| Compound | Symmetry | Method | Result | expt. |
|---|---|---|---|---|
| HgZnO2 | I-4m2 | DFT (r2SCAN) | density 7.56 g/cm³; energy above competing phases 123 meV/atom; cohesive energy 2.80 eV/atom | - |
| Mn3FeCo4P4 | Pm | DFT (PBE) | volume 11.2 Å³ per atom | - |
| EuTaW4B4 | P4/m | DFT (r2SCAN) | volume 12.4 Å³ per atom | - |
| BaB4O7 | C2 | DFT (r2SCAN) | density 4.54 g/cm³; energy above competing phases 6 meV/atom; cohesive energy 6.69 eV/atom | BaB4O7 (monoclinic, P21/c): density = 3.57 g/cm³ (single crystal) |
| Ba4CdS5 | R-3m | hybrid DFT (HSE06) | computed least direct gap 3.04 eV | - |
| Mn2Cl5 | P21 | r2SCAN+U+rVV10 | volume 22.8 Å³ per atom | - |
| Ag2PS3 | P-1 | r2SCAN+D4 | formation energy -0.26 eV per atom | - |
| BaZnB2O5 | C2 | DFT (PBE) | computed band gap 3.60 eV | - |
| AlB2 | P6/mmm | DFT (PBE) | volume 8.6 Å³ per atom | - |
| Ac2CuNiO6 | Fm-3m | DFT (r2SCAN) | largest atomic moment 0.70 μB; magnetisation 0.10 T; size of the spin polarisation at Fermi level 59 % | - |
| UNi2Sn | Fm-3m | DFT (r2SCAN) | largest atomic moment 1.92 μB; magnetisation 0.00 T; size of the spin polarisation at Fermi level 0.0 %; lead of parallel spins over the best other order -44 meV per magnetic atom | - |
| MnF4 | I-42m | r2SCAN+U | volume 12.8 Å³ per atom | - |
| Hf5Sn2Se12 | R-3m | r2SCAN+rVV10 | formation energy -1.29 eV per atom | - |
| BaAu2Se2 | C2/m | DFT (r2SCAN) | density 8.20 g/cm³ | - |
| C2N4SeS | Pc | r2SCAN+D4 | volume 16.5 Å³ per atom | - |
| LuMoCS | Pmmn | DFT (PBE) | shear modulus 89 GPa; Young's modulus 222 GPa | - |